formula	system	theory	remark	result
α-cristobalite SiO2(101) with 4.9 single silanols per nm²	reaction O-BEt2* + NH3 → O-BEt(NH2)* + C2H6 (co-reactant's ligand exchange; following O-H* + BEt3 → O-BEt2* + C2H6; the grafted B is bonded to one O of the surface), 1.63 nm² cell	r2SCAN+rVV10	-	highest occupied level of the slab (after the step, with any gaseous product gone, relative to vacuum) -7.06 eV; lowest unoccupied level of the slab (after the step, with any gaseous product gone, relative to vacuum) -1.23 eV; change in the cell's outward dipole (after the step, with any gaseous product gone, from the surface before the step) 0.25 e Å
clean GaN(11$\bar{2}$0) slab	reaction Zn(C2H5)2(g) → ZnC2H5* + C2H5* (dissociative adsorption; ZnC2H5 goes to the N atom and C2H5 to the Ga atom) at two bonded surface atoms (bare Ga and bare N), simulation box cross-sectional area: 1.14 nm2	r2SCAN+rVV10	its k-points omit Γ, so the gap may be too wide	highest occupied level of the slab (before the step, relative to vacuum) -6.22 eV; lowest unoccupied level of the slab (before the step, relative to vacuum) -3.12 eV
(0001) surface of β-Si$_3$N$_4$ covered with NH$_2$ (6.0 nm⁻²) and NH (6.0 nm⁻²)	reaction N-SiH2Cl* + N → N-SiHCl* + NH (hydrogen abstraction by a radical; following N-H* + SiH2Cl2 → N-SiH2Cl* + HCl; the grafted Si is bonded to one NH of the surface), simulation box cross-sectional area: 1.50 nm2	r2SCAN+rVV10	-	highest occupied level of the slab (after the step, with any gaseous product gone, relative to vacuum) -4.78 eV; lowest unoccupied level of the slab (after the step, with any gaseous product gone, relative to vacuum) -2.63 eV; change in the cell's outward dipole (after the step, with any gaseous product gone, from the surface before the step) -0.06 e Å
H-terminated Si$_{0.5}$Ge$_{0.5}$(100)-(2×1) with one H per dimer atom	etch step (*Ge)2(*SiH)Ge(OH) + H2O(g) + H2O(g) → (*Ge)(*SiH)Ge(OH)2 + *GeH + H2O(g) (H2O breaking the Ge-Ge back bond, with a second H2O as the proton's relay), simulation box with 1.22 nm² in-plane area	r2SCAN+rVV10	its k-points omit Γ, so the gap may be too wide; one random arrangement of the alloy	highest occupied level of the slab (before the step, relative to vacuum) -5.19 eV; lowest unoccupied level of the slab (before the step, relative to vacuum) -3.55 eV; highest occupied level of the slab (after the step, with any gaseous product gone, relative to vacuum) -5.05 eV